Within PET-MAD-S 1.6 (machine-learned potential), MgIn2Se2Te2 (C2) is found to have a V/N of 32.4 Å3/atom.
Y2H2BrI3 (P-3m1) (P-3m1 configuration, 5% heteroatomic pairs) was studied in r2SCAN+D3(BJ), where its V/N equals 25.5 Å3/atom.
Ti3Co5 (P4/mmm) was studied in PET-OMat-S (machine-learned potential), where its lowest zone-center optical phonon frequency (negative if imaginary) equals 89.57 cm-1.
ZrAgF6 (Fm-3m) was studied in GGA-PBEsol, where its D(E) averaged from about 0.2 eV below to about 0.2 eV above EF equals 0.702 states/eV per atom.
TiNi3Ge2 (P63/mmc) was studied in GGA-PBEsol, where its calculated electronic band gap equals 0.00 eV.
Co6LiZnGa4 (I4/mmm) was studied in r²SCAN, where its lattice parameter along the a axis equals 4.014 Å, its c equals 16.86 Å, its theoretical density equals 8.616 g cm⁻³, its mean nearest-neighbour (NN) spacing equals 2.425 Å, its minimum distance from Li to its nearest neighbors equals 2.460 Å and its longest Li–X distance (X = first-shell neighbor) equals 2.839 Å.
Within PET-OMat-S (machine-learned potential), a sheet of BiSbTe3 (+2% uniaxial strain along a shortest lattice vector) is found to have an E_strained − E_unstrained of 1.849 meV/atom and a uniaxial membrane stress (negative in compression) of 0.870 N/m.
LaP2 (Fm-3m) was studied in AM05 (remark: without LO-TO splitting), where its highest Γ-point phonon frequency equals 205 cm-1.
BAl6N6Sb (R3m) was studied in GGA-PBEsol, where its V/N equals 11.6 Å3/atom.
Within vdW-DF-cx, SnNb3Se6Te2 (P3m1) (at 4.5 GPa) is found to have a calculated electronic band gap of 0.00 eV.
Within GGA-PBEsol, FeCoPtNi (Pmmm) (ε_biax = -1% in the (001) plane) is found to have a longest Fe–X distance (X = first-shell neighbor) of 2.579 Å and a (001) out-of-plane strain of 1.022 %.
B20 CoGe (P213) (ε_biax = -2.4% in the (001) plane) was studied in r²SCAN, where its V/N equals 11.7 Å3/atom.
UFe3B2 (P6/mmm) (ε_biax = +1.5% in the (0001) plane) was studied in CHGNet 0.3.0 (machine-learned potential), where its lowest zone-center optical phonon frequency (negative if imaginary) equals 54.07 cm-1.
Within r²SCAN, Li8TeSe3O16 (P2) is found to have an E_onset (α = 10 μm⁻¹) of 3.521 eV, a power reflection coefficient at 589 nm of 10.68 %, a refractive index at 589 nm of 1.971, an extinction coefficient κ (λ = 589 nm) of 0.000, a refractive index at 193 nm of 1.899 and an extinction coefficient κ (λ = 193 nm) of 0.232.
Within r²SCAN, MoMnIrGe (F-43m) (+2% strain applied along the [001] axis) (remark: doubtful) is found to have a uniaxial stress (+ tensile, − compressive) of 3.869 GPa.
Within r2SCAN+D3(BJ), Sb2O3 (P21/m) (under 2 GPa) (remark: doubtful) is found to have an electron band mass of 1.59 mₑ.